DFT results

1. MgSc<sub>2</sub>Ir, (110)-oriented film, ~9 Å thick, indexed on the ordered crystal's axes, outermost Ir replaced by Rh: PBEsol density of states within about 0.2 eV of the Fermi energy 0.867 states/eV per atom
2. hcp cobalt (P6<sub>3</sub>/mmc, #194), substitutional titanium, 2.78% Ti doping: PBEsol (remark: doubtful) density of states within about 0.4 eV of the Fermi energy 1.003 states/eV per atom, spin polarization near the Fermi level -44.31 %, M<sub>tot</sub> per cell 52.9 μB, max. atomic spin moment m<sub>s</sub> 1.668 μB
3. Ni<sub>3</sub>AuInBi (P3m1, #156), (11-20) surface plane, d<sub>slab</sub> = 6.6 Å: r2SCAN+rVV10 E<sub>vac</sub> − E<sub>F</sub> 4.54 eV
4. TlSe-type In<sub>0.5</sub>Ga<sub>0.5</sub>Se (I4/mcm, #140), (100) surface plane, d<sub>slab</sub> = 8.1 Å: r2SCAN+D3(BJ)-ATM density of states within about 0.2 eV of the Fermi energy 0.112 states/eV per atom
5. Cs<sub>2</sub>PdTeO<sub>6</sub> (P-3m1, #164), (11-20) surface plane, d<sub>slab</sub> = 6.4 Å: HSE06 average nearest-neighbor distance 2.144 Å, film thickness (nucleus to nucleus) 5.074 Å, smallest interatomic separation 1.917 Å
6. Cs2NaMnH6 (P-3m1): HSE06 a-axis length 6.313 Å, c-axis lattice parameter 5.591 Å, volumetric mass density 3.010 g/cc, average nearest-neighbor distance 2.024 Å, smallest interatomic separation 1.685 Å
7. In4GaAs5 (R3m): PBEsol incompressibility 57 GPa
8. CdIn2O4 (I41/amd): DD-RSH-CAM calculated largest eigenvalue gap in the neighborhood of the Fermi level 3.657 eV, calculated occupied-unoccupied gap 3.657 eV
9. SrAuAg (P-6m2, #187): rMS-RPBEl density of states within about 0.2 eV of the Fermi energy 0.323 states/eV per atom, mean magnitude of the group velocity on the Fermi surface 8.188 10⁵ m/s
10. LaNi<sub>2</sub>GeN (C2/c, #15): PBEsol+DMFT largest persistent d-electron local moment in the paramagnet 0.080 μB, largest instantaneous d-shell moment m<sub>inst</sub> 1.057 μB
11. TiPt5, (100) film, about 10 Å thick: v2-sregTM E<sub>vac</sub> − E<sub>F</sub> 5.16 eV
12. CsNa2Bi (P-3m1): HSE06 calculated lowest direct band-gap energy E<sub>dir</sub> 0.450 eV
13. Hf5Bi4 (I4/m): r2SCAN+D3(BJ) density of states within about 0.2 eV of the Fermi energy 0.946 states/eV per atom
14. Hf<sub>4</sub>MoPd<sub>3</sub> (P4/mmm, #123), (110) surface plane, d<sub>slab</sub> = 11.5 Å: HSE06 E<sub>vac</sub> − E<sub>F</sub> 4.03 eV
15. Ru2CoNi2Al3 (R3m), (11-20) surface, 6.1 Å film: r2SCAN+rVV10 E<sub>vac</sub> − E<sub>F</sub> 4.88 eV
16. TiCuGeSi (P4/nmm, #129), (100) surface plane, d<sub>slab</sub> = 10.8 Å: r2SCAN surface energy σ 1.96 J/m²
17. ordered In<sub>0.875</sub>Al<sub>0.125</sub>P<sub>0.125</sub>As<sub>0.875</sub> (Pmm2, #25): PBEsol a-axis length 4.248 Å, b 4.253 Å, c-axis lattice parameter 24.02 Å
18. TiTa<sub>2</sub>NiSi<sub>4</sub> (Pmm2, #25): r2SCAN (remark: doubtful: it relaxed to a cell whose proportions differ from the given one's by over 8%) density of states within about 0.4 eV of the Fermi energy 0.489 states/eV per atom
19. La<sub>2</sub>Rh<sub>5</sub>B<sub>4</sub> (Fmmm, #69): HISS+SOC calculated electronic band gap 0.00 eV
20. Ba<sub>2</sub>Bi<sub>2</sub>NiTe<sub>2</sub>O<sub>12</sub> (R-3, #148): HSE06 magnetization M 0.11 Bohr magnetons per atom
21. YCuS<sub>2</sub> (P3m1, #156), (11-20) surface plane, d<sub>slab</sub> = 3.9 Å: vdW-DF-cx (remark: doubtful: it includes the strain energy of another functional's geometry) surface energy σ 0.83 J/m²
22. Sr2P (R-3m): r2SCAN+rVV10 density of states within about 0.2 eV of the Fermi energy 0.462 states/eV per atom, mean magnitude of the group velocity on the Fermi surface 3.813 10⁵ m/s
23. NiCu2O4 (Fddd): HISS max. atomic spin moment m<sub>s</sub> 2.089 μB
24. Hf<sub>4</sub>Nb<sub>2</sub>Al<sub>3</sub>C<sub>3</sub> (C2/c, #15), neutral carbon-site vacancy (site 2 of 2), pure-element reservoirs, 24-atom supercell: PBEsol formation enthalpy 3.36 eV
25. NbV<sub>2</sub>Ga<sub>2</sub> (P4/mbm, #127), titanium substituting for vanadium, 1/12 substitution: PBEsol density of states within about 0.4 eV of the Fermi energy 0.617 states/eV per atom
26. Ni6Zn2N (Fm-3m), (111) surface, 16.6 Å film: PBEsol E<sub>vac</sub> − E<sub>F</sub> 5.31 eV
27. TiNb5Mo6 (Immm), (001) surface, 20.3 Å film: HISS calculated electronic band gap 0.00 eV
28. NbPtGe (Pnma, #62), (010) surface plane, d<sub>slab</sub> = 5.9 Å: r2SCAN density of states within about 0.2 eV of the Fermi energy 0.695 states/eV per atom
29. Sc<sub>4</sub>RhCo<sub>2</sub>Zn (R-3m, #166), iridium substituting for rhodium, 1/4 substitution: r2SCAN substitution energy -0.34 eV
30. MgAl2Se4 (I-42m): SCAN electron band mass 0.21 mₑ
31. Al<sub>6</sub>BP<sub>7</sub> (R3m, #160), neutral aluminum-site vacancy (site 5 of 6), pure-element reservoirs, 56-atom supercell: PBEsol formation enthalpy 4.60 eV
32. Mg6Si2N (Fm-3m), (111) surface, 19.5 Å film: r2SCAN calculated electronic band gap 0.00 eV